{"formula": "tetragonal Cu1 Mg1", "sg": "#123", "xc": "r²SCAN+D3(BJ)", "density of electronic states g(E) within roughly 0.4 eV on either side of the Fermi level [states/eV per atom]": 0.282, "polarization-averaged intraband plasma energy [eV]": 8.661, "Drude plasma frequency for light polarized in the basal plane [eV]": 8.651, "Drude ħω_p (c-axis component) [eV]": 8.680, "direction-averaged ρλ [10⁻¹⁶ Ω m²]": 8.338, "ρλ figure of merit for basal-plane transport [10⁻¹⁶ Ω m²]": 8.343}
{"formula": "LuInSe2", "sg": "R3m", "xc": "PET-MAD-S 1.6 (machine-learned potential)", "lowest optical phonon frequency at Γ (imaginary shown as negative) [cm-1]": 42.71}